PdSnTe₄ (P2₁/c, #14) | DFT (r2SCAN) | theoretical electronic band gap: 0.00 eV
Ta2Ge (I4/mcm), (101) surface, 4.0 Å film | HISS (remark: doubtful: it includes the strain energy of another functional's geometry) | surface energy per unit area: 2.29 J m-2
Cl₅Cs₂NbSe (I4mm, #107), (100) face, thickness t = 14.6 Å | GAM | CBM depth below vacuum: 4.59 eV
AlIn₂N₄Sc (R3m, #160), Al-site Hg, 1 out of 4 | DD-r2SCANH | theoretical largest eigenvalue gap in the neighborhood of the Fermi level: 1.098 eV | theoretical occupied-unoccupied gap: 0.000 eV | total spin magnetic moment of the cell: 1 μ_B | highest spin magnetic moment among all atomic sites: 0.199 μ_B
YScFe2CGe2 (Cm), (010) surface, 7.7 Å film | DFT (PBEsol) | ⟨dNN⟩: 2.091 Å | slab thickness d between the centres of the outermost atoms: 6.166 Å | min. internuclear distance: 1.730 Å
MgPdPt₄Sb (P4/mmm, #123), neutral Pd on the Sb site, supercell size: 28 atoms | optB88-vdW | density of electronic states g(E) within roughly 0.4 eV on either side of the Fermi level: 0.681 states/eV per atom
B₆Ba₂O₁₂Pb (R3̄, #148) | hybrid DFT (HSE06) | lattice parameter a: 7.220 Å | lattice constant c: 19.09 Å
GaIn₃SeTe₃, atomically thin sheet | PBEsol+D3(BJ) (remark: doubtful: it includes the strain energy of another functional's geometry) | ΔE_mix vs. isostructural 2D In₃GaSe₄ and 2D In₃GaTe₄: 20.73 meV atom⁻¹
Al₂Pd₇Sr₃ (C2/m, #12), neutral vacant Sr site (16-fold site), supercell size: 36 atoms | DFT (r2SCAN) | density of electronic states g(E) within roughly 0.4 eV on either side of the Fermi level: 0.355 states/eV per atom
Ba₂CoN₂ (C2/m, #12), (010) face, thickness t = 5.6 Å | hybrid DFT (HSE06) (remark: doubtful: the cells may be in different spin or electronic states, so their differences needn't come from the stated change) | highest spin magnetic moment among all atomic sites: 1.257 μ_B
InNiY (P6̄2m, #189), (101̄0) face, thickness t = 12.7 Å | DFT (r2SCAN) | E_vac − EF: 3.30 eV
Ir₅NbTa₄ (P4/mmm, #123), (101) face, thickness t = 11.3 Å | DFT (PBEsol) | density of electronic states g(E) within roughly 0.2 eV on either side of the Fermi level: 0.811 states/eV per atom